Computed values

Within Boltzmann equation in PET-OMat, on a structure that the potential relaxed and DFT didn't, InV7O18 (P1) (temperature: 300) is found to have an isotropic average of the lattice thermal conductivity κ_l at room temperature from MLP-based BTE calculations of 0.79 W/m·K, a phonon thermal conductivity in the direction of highest conductivity at room temperature from Boltzmann transport calculations with an ML potential of 0.96 W/m·K, a min. principal κ_L (300 K, BTE, MLIP) of 0.61 W/m·K, a κ_ph anisotropy ratio (max/min, 300 K, MLFF + BTE) of 1.56, a Tr(κ_L)/3 of the isotope-pure crystal at room temperature from the phonon Boltzmann equation with an ML interatomic potential of 0.79 W/m·K and an average fractional linewidth Γ/ω at room temperature from the phonon BTE with an ML potential of 7.65 %.